Simulation summary

ordered ZrSb0.5P0.5 in P63/mmc, DFT-r2SCAN optimised crystal structure by LAK + Boltzmann transport with a constant mean free path (remark: the same calculation in r2SCAN missed its lab check) => apparent Hall density at T = 295 K based on the magnitude of the average R_H 0.525 ×10²² cm⁻³, Hall mobility at 295 K divided by the mean free path in nm 3.10 cm²/Vs
solid C8H12Si (SMILES C=C[Si](C=C)(C=C)C=C), molecular crystal, space group Pbca, Z = 8 by rev-vdW-DF2 => mass density 1.041 g/cc, lattice constant along the shortest cell axis 8.951 Å, intermediate lattice parameter 9.715 Å, maximum cell length 19.997 Å, lowest optical phonon frequency at Γ 13 cm^-1
aqueous [B(OH)2(OOH)-OH]⁻, before any attack on the bond shown by the dash by ωB97M-V/SMD//B3LYP-D4 => B-O WBO (bond to leaving group) 0.80, IAO-derived charge of the boron center 0.90 e, leaving O atom charge (IAO) -0.84 e, HOMO energy -9.793 eV, energy of the lowest unoccupied molecular orbital (which may be diffuse) 0.831 eV
C54 TiSi2(001) / 4 atomic planes of hcp Ru(0001) / C54 TiSi2(001) junction, listed from the bottom up, matched at 1:3:1 surface cells, strained by up to 1.4%, close-packed rows parallel, with a the shortest axis and c the longest by r²SCAN + Landauer transport (remark: this method missed its lab check on sharp joins of pure metals; an idealized interface) => specific resistance (resistance × area) 2.12 fΩ m², mean electron reflection probability 53.5 %, Landauer conductance per unit cross-sectional area 0.2527 ×10¹⁵ S/m²
Co in P63/mmc, cleavage along a (0001) plane decorated with H interstitials, 1 H per 2 primitive in-plane unit cells (planar density 9.56 × 10¹⁴ cm⁻²), electrically neutral cell, fracture plane between layers initially 1.98 Å apart by DFT-PBEsol => traction at a rigid opening displacement of 2.2 Å 3.96 GPa
bare ruthenium(0001), (1,3-cyclohexadiene)(p-cymene)ruthenium adsorbed on a full inhibitor layer of (dimethylamino)trimethylsilane (bound by SiMe3(NMe2) → SiC5H14N* + ½ H2; 1.9 per nm²), less one molecule per cell,, 10 Pa gas pressure, 1.57 nm² cell by transition-state theory on r²SCAN+rVV10 (remark: not checked against measurements; with estimated vibrations) => common logarithm of the fraction of sites occupied by the intact molecule at equilibrium at 250 °C, disregarding reactions 0.0
Re on Mo's site beside O on S's site in free-standing monolayer 2H-MoS2 by DFT-HSE06 (remark: such sites, shapes and spins missed their lab check) => net spin magnetic moment (q = +1) 0.0 Bohr magnetons, minimum Re–O distance for defect charge +1 2.03 Å, net Bader charge of Re in the +1 charge state 1.21 e, minimum O–Re distance for defect charge +1 2.03 Å, net Bader charge of O in the +1 charge state -1.06 e, net spin magnetic moment (q = 0) 1 Bohr magnetons
LaInO3 with the perovskite structure, fully relaxed, space group Pnma by r²SCAN+rVV10 (remark: not checked against measurements) => O-projected weight of the valence band edge 0.83, In-projected weight of the valence band edge 0.16, fractional contribution of indium to the conduction band edge 0.58, fractional contribution of oxygen to the conduction band edge 0.37, fractional contribution of lanthanum to the conduction band edge 0.05
the gas-phase reaction BH2(OMe) → BH + MeOH by transition-state theory on CCSD(T)//PBE0-D3(BJ) (remark: not checked against measurements; the saddle lies below the separated products) => lg(k∞/s⁻¹) at T = 200 °C -36.7, lg(k∞/s⁻¹) at T = 300 °C -27.8, lg(k∞/s⁻¹) at T = 400 °C -21.5
β-Si3N4, Ge dopant on a Si site complexed with a vacant Si site, charge -1, spin 1/2, about C1 symmetry, nucleus: Si with 4 N at 1.69 to 1.74 Å, 1.69 Å from the atom with the most spin by DFT-HSE06 (remark: the isotropic part lacks core polarization) => ²⁹Si principal hyperfine coupling constant (smallest in magnitude) 19.1 MHz, middle principal silicon-29 HFC value by magnitude 26.5 MHz, largest-magnitude principal value of the ²⁹Si hyperfine tensor 27.3 MHz
MoSi2 in I4/mmm, C11b structure, in biaxial tension in (110), equal strains in the plane, free along its normal by DFT-r2SCAN (remark: past the first instability in r2SCAN) => stored elastic energy when biaxially strained by 10% 339.6 meV/atom, stored elastic energy when biaxially strained by 12% 457.3 meV/atom, stored elastic energy when biaxially strained by 14% 581.3 meV/atom, stored elastic energy when biaxially strained by 16% 707.9 meV/atom, stored elastic energy when biaxially strained by 18% 831.5 meV/atom
hydroxylated monoclinic ZrO2(-111), with 4.5 bridging OH per nm², C atom (in C5H9O2; bonded to 4 C) of reacted tBuCOOH (split into C5H9O2 (on Zr) and H (on O)), coverage 0.75 per nm² by HSE06 ΔSCF on r²SCAN+rVV10 geometries (remark: not checked against measurements; other products may be lower) => core-level C 1s binding-energy shift (relative to C bonded to 4 C in gaseous tBuCOOH) -1.06 eV
amorphous HfO2 sandwiched between TiN(001) electrodes, mean line of the regular N atoms inside the electrode in a stack by PBEsol ΔSCF on r²SCAN geometries (remark: one small model of the interface; the stack has a lower, rebuilt form) => N 1s core-level binding energy referenced to E_F and calibrated against one experimental peak 397.36 eV
Al3Ti in I4/mmm, vacancy-mediated Au diffusion, replacing aluminum, paired with a vacancy on the Al sublattice, rich limits from elemental solids or vacancy formation energy falling to zero, secondary compounds ignored by PBEsol on r²SCAN geometries (remark: the same calculation in r2SCAN missed its lab check; diffusion in real samples may be far faster) => Ti-rich activation energy for diffusion via equilibrium vacancies 3.00 eV, Al-rich activation energy for diffusion via equilibrium vacancies 3.53 eV
oxidation of Ge(SiH3)(OH)2–SiH3 (SiGe model cluster) at the Ge–Si bond by CH3COOOH(aq), alternative path (not the lowest found) via multi-step oxidation, 3 extra explicit waters, 1 M etchant by PBE0-D3(BJ)/SMD//B3LYP-D4 (remark: this method missed its lab check; ωB97M-V's barriers for Ge and SiGe are far above those from measured etch rates) => effective activation Gibbs energy at 25 °C (maximum rise above the lowest preceding minimum, reactants included) 73.5 kJ mol⁻¹
gas-phase reaction GeMe3(NHMe) → GeMe3 + NHMe by a collision-limit estimate on ωB97M-V//PBE0-D3(BJ) (remark: not checked against measurements) => upper-bound log10 k(p→∞) at 200 °C, with k in s⁻¹ -18.5, upper-bound log10 k(p→∞) at 300 °C, with k in s⁻¹ -12.0, upper-bound log10 k(p→∞) at 400 °C, with k in s⁻¹ -7.5
OH-terminated amorphous SiO2 (4.1 OH/nm²), reaction O-H* + (O)2BCl* → (O)3B* + HCl (later ligand exchange; following O-H* + BCl3 → O-BCl2* + HCl and then O-H* + O-BCl2* → (O)2BCl* + HCl; the grafted B is bonded to two O of the surface), 1.45 nm² simulation cell by transition-state theory on RPBE//r²SCAN+rVV10 (remark: r2SCAN+rVV10 missed its lab check on barriers; may be largely strain; one patch of a glass that a learned potential made) => log k (base 10, s⁻¹) relative to the beginning of the reaction pathway, T = 100 °C -12.8, log k (base 10, s⁻¹) relative to the beginning of the reaction pathway, T = 200 °C -7.5, log k (base 10, s⁻¹) relative to the beginning of the reaction pathway, T = 300 °C -4.1, log k (base 10, s⁻¹) relative to the beginning of the reaction pathway, T = 400 °C -1.7
amorphous In-Zn-O with In:Zn = 1:2, In atom (bonded to 4 O and 1 H; to 4 O without the defect; 1.86 Å from the defect) at interstitial H (charge -1; as H on metal; nearest metals Zn at 1.6 Å, In at 1.9 Å, Zn at 2.7 Å, Zn at 2.8 Å and Zn at 2.8 Å) by DFT-r2SCAN (remark: such values missed their lab check, which had only other elements; a learned potential made the glass; the structure isn't a minimum in HSE06; usually not the lowest form at this charge; the sign means little, as η is near 1) => ¹¹⁵In quadrupolar coupling constant C_Q 305 MHz, asymmetry parameter η of the electric field gradient tensor 0.92
pair of neutral Ar and Ba atoms in vacuum, lowest electronic state identified by scalar-relativistic r²SCAN => energy of the second-lowest electron configuration found relative to the lowest at r = 2 Å 0.62 eV, energy of the second-lowest electron configuration found relative to the lowest at r = 2.2 Å 0.57 eV, energy of the second-lowest electron configuration found relative to the lowest at r = 2.4 Å 0.51 eV, energy of the second-lowest electron configuration found relative to the lowest at r = 2.6 Å 0.47 eV, energy of the second-lowest electron configuration found relative to the lowest at r = 2.8 Å 0.44 eV, energy of the second-lowest electron configuration found relative to the lowest at r = 3 Å 0.43 eV
InMe2Cl adsorbed on bare Cu(111), coverage 1.14 per nm², reacted: split into InCH3 (on Cu), CH3 (on Cu) and Cl (on Cu), 1 In-C and 1 In-Cl bonds opened by rev-vdW-DF2 (remark: the same calculation in r2SCAN+rVV10 missed its lab check; counts from the monomer, though the vapour can be largely dimers) => adsorption energy of the reacted state relative to the gas-phase molecule (negative if exothermic) -1.67 eV
P42/nmc tetragonal HfO2, Mn on 3.12% of cation sites, compensating O vacancies on 1.56% of O sites, zero external stress, random alloy modelled by one Hf31MnO63 SQS by HSE06 on r²SCAN+rVV10 geometries (remark: the same calculation in r2SCAN+rVV10 missed its lab check) => energy relative to the polar orthorhombic Pca2_1 phase 57.7 meV per formula unit
(110) face of bare molybdenum, ordered monolayer of the thiol C6H5F9S (R-SH → RS* + ½ H2, R = 1H,1H,2H,2H-perfluorohexyl), packing density 3.58 molecules/nm², 1 per supercell by rev-vdW-DF2 (remark: this kind of calculation missed its lab check; such changes were mostly too negative) => work function shift relative to the uncoated surface 0.09 eV
monoclinic HfO2 in P21/c, Ti on Hf's site next to a vacancy of O, charge -1, spin 1/2, on the O site with 3 Hf at a mean 2.08 Å, about C1 symmetry, nucleus: O with 2 Hf at 2.02 to 2.03 Å and 1 Ti at 2.06 Å, 2.06 Å from the atom with the most spin by PBEsol on HSE06 geometries => ¹⁷O Fermi contact term 4.07 MHz, anisotropic ¹⁷O hyperfine coupling constant b (A∥ = a + 2b) -1.30 MHz, quadrupolar coupling constant χ of oxygen-17 0.49 MHz, ∫(ρ↑ − ρ↓) dV over the atom's Voronoi cell 0.008 electrons
clean GaN(0001)-2×2 with Ga adatoms, band of the Ga-O stretch of OH bonded to Ga (one mode per cell) at the reacting site after the step H2O(g) → OH* + H* (at an adatom and the nearest rest atom (bare Ga and bare Ga)), slab model with a cell area of 1.0 nm² by rev-vdW-DF2 (remark: not checked against measurements; the product may have lower forms) => IR intensity per cell with the field normal to the surface 8.1 km/mol
non-crystalline In2O3, In atom (with a share of the trapped electrons; neighbours O at 2.10, 2.16 and 2.19 Å; nearest metal In at 2.85 Å; 3.41 Å from the defect) at interstitial H (charge -1; as a hydroxyl; nearest metals In at 2.7 Å, In at 2.8 Å, In at 2.9 Å, In at 3.0 Å and In at 3.1 Å) by LAK on r²SCAN geometries (remark: such values missed their lab check, which had only other elements; a learned potential made the glass; it may ionize in a larger cell; metals trap two of the electrons, and in HSE06 such forms are almost never as stable as charge +1) => ¹¹⁵In quadrupolar coupling constant C_Q -241 MHz, asymmetry parameter η of the electric field gradient tensor 0.80
the reaction CH3C(C)CH3* → CH3C(C)CH2* + H* on Si-terminated TaSi2(10-12) by rev-vdW-DF2 (remark: this method missed its lab check) => E_TS − E_IS, with the adsorbed reactant as initial state 0.82 eV
a-Al2O3/ML-MoS2, S atom (bonded to 3 Mo at 2.38 to 2.40 Å; 3.2 Å from the defect's centre; 1.5 Å into the monolayer MoS2 from the interface) at an O dangling bond (backed by one Al) (charge -1; 1.3 Å into the amorphous Al2O3 from the interface) in a stack by PBEsol ΔSCF on HSE06+D3(BJ) geometries (remark: atoms' shifts narrowly missed their lab check; one small model of the interface) => core-level S 2p binding-energy shift (relative to the mean line inside the monolayer MoS2 without the defect) -0.06 eV, initial-state part of the S 2p shift (relative to the mean line inside the monolayer MoS2 without the defect) -0.10 eV, final-state (screening) part of the S 2p shift (relative to the mean line inside the monolayer MoS2 without the defect) 0.04 eV
cubic Y2O3 in Ia-3, interstitial O, charge +2, atom: Y with 7 O at 2.15 to 2.72 Å, 2.5 Å from the defect by DFT-r2SCAN => ground-state Bader charge of Y 2.20 e, Δq_Bader(Y) relative to the pristine bulk -0.01 e
amorphous Si2N2O with 1.7 NH2, 3.4 OH and 3.4 NH per nm², reaction O-H* + SiH4 → O-SiH3* + H2, 1.18 nm² cell by HSE06-D3(BJ)//r²SCAN+rVV10 (remark: not checked against measurements; its edge-sharing tetrahedra may be unusually reactive; one patch of a glass that a learned potential made; the gaseous product is hardly bound there; the slab has a lower form) => ΔE, separated reactants → adsorbed products -0.95 eV
host Hf-O bond close to the interface of an amorphous HfO2 film on amorphous In3GaZn2O8, 1.7 Å into the amorphous HfO2 from interface 2, total charge 0, reaction: Hf-O + H2 → Hf-H + H-O by DFT-HSE06 (remark: one path at one site in one model; not checked against measurements) => forward reaction barrier 1.17 eV, back-reaction barrier, E_b,rev 0.60 eV, E_FS − E_IS 0.57 eV
symmetric Σ17 (334) tilt boundary about [1-10] in diamond-structured Si by DFT-PBEsol (remark: not checked against measurements; may depend on the cell's size) => work of separation per unit area 2.31 J m⁻²
anatase TiO2 with 1 Ta for Ti and 1 N for O in 16 formula units, lowest arrangement found, stress-free, space group Pm, the ideal anatase cell's axes a ≤ b by PBEsol on r²SCAN+rVV10 geometries (remark: not checked against measurements) => average BEC of O along a -3.33 e, ⟨Z*_bb⟩ of O -3.21 e, average dynamical effective charge of oxygen in the c direction -2.86 e, average BEC of N along a -1.14 e, ⟨Z*_bb⟩ of N -6.75 e, average dynamical effective charge of nitrogen in the c direction -3.45 e